We ran rev-vdW-DF2 on As2B3P (Imm2) (+1.6% biaxial strain in the (100) plane) and found that its energy relative to the unstrained cell is 7.416 meV/atom and its mean in-plane stress, positive in tension is 5.472 GPa. We ran DFT (PBEsol) on W2MoSi6 (C222) (+0.5% biaxial strain in the (100) plane) and found that its energy relative to the unstrained cell is 1.048 meV/atom and its mean in-plane stress, positive in tension is 2.601 GPa. When a nanosheet of Ga3S2Te (+0.75% uniaxial strain in its plane, at right angles to a shortest lattice vector) is calculated with DFT (PBE), the energy relative to the unstrained cell is 0.331 meV/atom and the uniaxial stress, positive in tension is 0.509 N/m. We ran PBE+D3(BJ) on ordered In0.75Ga0.25Se (P3m1) (+1% biaxial strain in the (0001) plane) and found that its energy relative to the unstrained cell is 1.163 meV/atom and its mean in-plane stress, positive in tension is 0.796 GPa. When PbBi6Te10 (lead bismuth telluride) (R-3m) (-2.25% biaxial strain in the (0001) plane, other dimensions held) is calculated with GFN1-xTB (tight binding), the energy relative to the unstrained cell is 14.04 meV/atom and the mean in-plane stress, positive in tension is -3.608 GPa. When La2O7Si2 (Fd-3m) (-1.6% uniaxial strain along [001]) is calculated with MACE-MPA-0+D3(BJ) (machine-learned potential), the energy relative to the unstrained cell is 2.291 meV/atom and the uniaxial stress, positive in tension is -4.067 GPa. We ran DFT (PBE) on Ru4Ge3C (R3) (+1.5% uniaxial strain along [0001]) and found that its energy relative to the unstrained cell is 2.621 meV/atom and its uniaxial stress, positive in tension is 4.051 GPa. We ran PBE+D3(BJ) on ordered In0.5Ga0.5Se0.5Te0.5 (Cm) (+1.5% biaxial strain in the (100) plane, other dimensions held) and found that its energy relative to the unstrained cell is 2.909 meV/atom and its mean in-plane stress, positive in tension is 1.163 GPa. We ran DFT (PBE) on Br3Li6N (I4/m) (-3% uniaxial strain along [100]) and found that its energy relative to the unstrained cell is 1.758 meV/atom and its uniaxial stress, positive in tension is -0.946 GPa. We ran PET-MAD-S 1.6 (machine-learned potential) on B3V3N8 (P-6) (-4.5% uniaxial strain along [1-100]) and found that its energy relative to the unstrained cell is 14.09 meV/atom and its uniaxial stress, positive in tension is -9.765 GPa. When AsFeSb (Pmn2_1) (+0.5% biaxial strain in the (001) plane) is calculated with PET-OMAD-S (machine-learned potential), the energy relative to the unstrained cell is 0.738 meV/atom and the mean in-plane stress, positive in tension is 1.370 GPa. We ran DFT (PBEsol) on HfZrO4 (P21) (-1.2% biaxial strain in the (001) plane) and found that its energy relative to the unstrained cell is 4.610 meV/atom and its mean in-plane stress, positive in tension is -5.165 GPa. We ran DFT (PBEsol) on Fe6PtCo (P4/mmm) (-3% biaxial strain in the (110) plane) (remark: doubtful) and found that its energy relative to the unstrained cell is 16.04 meV/atom. We ran GFN1-xTB (tight binding) on ordered MoS0.5Se1.5 (P-3m1) (-1.6% biaxial strain in the (0001) plane) (remark: doubtful: it relaxed to a cell whose proportions differ from the given one's by over 8%) and found that its energy relative to the unstrained cell is 5.153 meV/atom and its mean in-plane stress, positive in tension is -2.704 GPa. When MgAg6Cl8 (magnesium silver chloride) (Fm-3m) (+1.6% biaxial strain in the (110) plane, other dimensions held) is calculated with GFN1-xTB (tight binding), the energy relative to the unstrained cell is 4.079 meV/atom and the mean in-plane stress, positive in tension is 1.769 GPa. When CrTi5ZrN7 (I4mm) (+3.6% shear strain between [001] and [100]) is calculated with MACE-MPA-0 (machine-learned potential), the energy relative to the unstrained cell is 3.776 meV/atom and the shear stress is 3.411 GPa. We ran DFT (PBE) on wurtzite FH4N (+2.25% shear strain between [1-100] and [0001]) and found that its energy relative to the unstrained cell is 0.085 meV/atom and its shear stress is 0.114 GPa. We ran DFT (PBE) on ordered HgS0.5Te0.5 (P3m1) (-1% uniaxial strain along [0001]) and found that its energy relative to the unstrained cell is 0.539 meV/atom and its uniaxial stress, positive in tension is -0.537 GPa. We ran DFT (PBE) on C54 Si2Ti (Fddd) (+2.4% uniaxial strain along [010]) and found that its energy relative to the unstrained cell is 7.060 meV/atom and its uniaxial stress, positive in tension is 6.616 GPa. When the Mo-Co-Ag compound Mo6CoAg (Pm-3) (+0.8% biaxial strain in the (001) plane) is calculated with SevenNet-l3i5 (machine-learned potential), the energy relative to the unstrained cell is 2.572 meV/atom and the mean in-plane stress, positive in tension is 3.285 GPa. We ran PET-MAD-S 1.6 (machine-learned potential) on a nanosheet of BiSbTe3 (-1% biaxial strain in its plane) and found that its energy relative to the unstrained cell is 1.168 meV/atom and its mean in-plane stress, positive in tension is -0.592 N/m. When Na3WN3 (sodium tungsten nitride) (Cc) (+0.5% biaxial strain in the (010) plane) is calculated with MACE-MPA-0 (machine-learned potential), the energy relative to the unstrained cell is 0.102 meV/atom and the mean in-plane stress, positive in tension is 0.120 GPa. When Hg6S2Se3Te (P3m1) (+2% biaxial strain in the (0001) plane, other dimensions held) is calculated with DFT (r2SCAN), the energy relative to the unstrained cell is 7.825 meV/atom and the mean in-plane stress, positive in tension is 2.041 GPa. We ran PET-OMAD-S (machine-learned potential) on Cu6InAuS4 (copper indium gold sulfide) (R-3) (-0.5% biaxial strain in the (10-10) plane) (remark: doubtful: the cells may differ in a second way, such as a distortion that only some of them made, so their differences needn't come from the stated change) and found that its energy relative to the unstrained cell is -0.419 meV/atom and its mean in-plane stress, positive in tension is -0.046 GPa. We ran PET-MAD-S 1.6 (machine-learned potential) on SrNi2As2 (strontium nickel arsenide) (I4/mmm) (+3% biaxial strain in the (001) plane, other dimensions held) and found that its energy relative to the unstrained cell is 17.91 meV/atom and its mean in-plane stress, positive in tension is 4.926 GPa. We ran SevenNet-l3i5+D3(BJ) (machine-learned potential) on ordered In0.5Ga0.5P0.5As0.5 (Pmm2) (+1.2% uniaxial strain along [010]) and found that its energy relative to the unstrained cell is 0.903 meV/atom and its uniaxial stress, positive in tension is 1.001 GPa. We ran DFT (PBE) on a nanosheet of SnS2 (tin sulfide) (+1% uniaxial strain along a shortest lattice vector) and found that its energy relative to the unstrained cell is 0.791 meV/atom and its uniaxial stress, positive in tension is 0.627 N/m. When Sn2Ge5Si5 (P3m1) (+3% uniaxial strain along [11-20]) is calculated with DFT (PBEsol), the energy relative to the unstrained cell is 6.963 meV/atom and the uniaxial stress, positive in tension is 3.146 GPa. When Al4Hf3C6 (aluminum hafnium carbide) (R-3m) (+1.5% biaxial strain in the (0001) plane) is calculated with PET-OMat-S (machine-learned potential), the energy relative to the unstrained cell is 7.689 meV/atom and the mean in-plane stress, positive in tension is 6.658 GPa. When GeMgN2 (R3m) (+0.8% biaxial strain in the (0001) plane) is calculated with DFT (r2SCAN), the energy relative to the unstrained cell is 1.519 meV/atom and the mean in-plane stress, positive in tension is 2.752 GPa. When antifluorite Li2Te (Fm-3m) (+2.25% uniaxial strain along [001]) is calculated with DFT (PBE), the energy relative to the unstrained cell is 1.320 meV/atom and the uniaxial stress, positive in tension is 0.878 GPa. When Ni3Au3Sn2 (Pm) (+0.5% biaxial strain in the (001) plane) is calculated with MACE-MPA-0 (machine-learned potential), the energy relative to the unstrained cell is 0.281 meV/atom and the mean in-plane stress, positive in tension is 0.562 GPa.